DFT results

According to r2SCAN+rVV10, the SnS-type PbSnSeTe monolayer with an upper Sn–Te sublayer and a lower Pb–Se sublayer (relaxed from a polar start) (remark: not checked against measurements) has a metal-ion effective charge averaged over its polar off-centering of 5.6 e.